{"formula": "In2AlAs3(1 1 0) surface", "sg": "Cmc21", "case": "8.2 Å slab", "xc": "GGA-PBEsol", "ionization potential [eV]": 5.28}
{"formula": "Mo3SiGe5", "sg": "C2", "xc": "HSE", "median photon energy of the optical transitions [eV]": 2.814}
{"formula": "LaPdGaAl", "sg": "R3m", "case": "thallium atom occupying a gallium lattice site, site fraction 1/8", "xc": "r²SCAN", "substitution energy [eV]": 0.92}
{"formula": "ZrAsS", "sg": "C2/m", "case": "neutral vacancy on the sulfur sublattice, supercell size: 30 atoms", "xc": "GGA-PBEsol", "density of states N(E) averaged over approximately EF ± 0.4 eV [states/eV per atom]": 0.249}
{"formula": "ZnGa2SiAs4", "sg": "I-42m", "xc": "r²SCAN", "remark": "doubtful", "CBM effective mass [mₑ]": 0.08}
{"formula": "Ti2Te3(1 0 0) surface", "sg": "C2/m", "case": "6.0 Å slab", "xc": "HISS", "computed energy band gap [eV]": 0.60}
{"formula": "Np2TaRh9", "sg": "P-3m1", "xc": "MACE-MPA-0 (machine-learned potential)", "isotropic shear modulus μ (Hill approximation) [GPa]": 83.45, "E_VRH [GPa]": 222.6, "maximum zone-centre vibrational frequency of the computational cell [cm⁻¹]": 218.1, "ΔH_mix relative to NpRh3 (Pm-3m) and TaRh3 (Pm-3m) [meV per atom]": 31.83, "ν (Hill average)": 0.334, "longitudinal wave speed cL in a polycrystal [km s⁻¹]": 4.921}
{"formula": "TaW2N3", "sg": "P3m1", "xc": "GGA-PBEsol", "density of states N(E) averaged over approximately EF ± 0.4 eV [states/eV per atom]": 0.620}
{"formula": "CaRuBN", "sg": "P4/nmm", "xc": "PET-OMAD-S (machine-learned potential)", "isotropic shear modulus μ (Hill approximation) [GPa]": 81.41, "E_VRH [GPa]": 208.1, "c11 [GPa]": 278.6, "c12 [GPa]": 125.7, "c13 [GPa]": 66.87, "c33 [GPa]": 330.5}
{"formula": "rock-salt NbC", "sg": "Fm-3m", "case": "Bi substituting for Nb, 1 in 16", "xc": "optB88-vdW", "density of states N(E) averaged over approximately EF ± 0.4 eV [states/eV per atom]": 0.341}
{"formula": "BaAlAsPO8", "sg": "P3m1", "xc": "r²SCAN", "mean atomic volume [Å³ per atom]": 14.2}
{"formula": "Ta3AlC2 MAX phase", "case": "bismuth atom occupying an aluminum lattice site, site fraction 1/8", "xc": "HSEsol", "density of states N(E) averaged over approximately EF ± 0.4 eV [states/eV per atom]": 0.200}
{"formula": "Cu3ZnF8", "sg": "Cm", "case": "Sb substituting for Cu (site 2 of 3), 1 in 9", "xc": "r²SCAN", "density of states N(E) averaged over approximately EF ± 0.4 eV [states/eV per atom]": 0.148, "spin polarisation in the vicinity of the Fermi level [%]": -100, "total spin moment ms of the cell [Bohr magnetons]": 7, "maximum local spin moment [Bohr magnetons]": 0.730}
{"formula": "Zr2Co3Si5", "sg": "C2/c", "case": "neutral silicon-on-cobalt antisite defect (5-fold site), supercell size: 40 atoms", "xc": "GGA-PBEsol", "density of states N(E) averaged over approximately EF ± 0.4 eV [states/eV per atom]": 0.365, "total spin moment ms of the cell [Bohr magnetons]": 0.000, "maximum local spin moment [Bohr magnetons]": 0.000}
{"formula": "Ti2Ru(0 1 0) surface", "sg": "Cmcm", "case": "13.2 Å slab", "xc": "r²SCAN", "surface energy σ [J m⁻²]": 2.56}
{"formula": "YScGe2O7", "sg": "C2", "case": "neutral vacancy on the oxygen sublattice (site 2 of 4), 33-atom cell, chemical potentials of the pure elements", "xc": "LDA", "remark": "doubtful: it includes the strain energy of another functional's geometry", "formation energy [eV]": 4.44}